Computed values

methylated amorphous SiO2 with 2.8 × 10¹⁴ Si-CH3/cm² and 1.4 × 10¹⁴ OH/cm² (SiOCH model), pyrrole adsorbed, A = 1.45 nm², P = 10 Pa
functional: transition-state theory on HSE06-D3(BJ)//r2SCAN+rVV10
remark: not checked against measurements; one patch of a glass that a learned potential made; the slab may have a lower form
log10 of the equilibrium fractional coverage by the intact molecule, ignoring reactions (250 °C): -5.6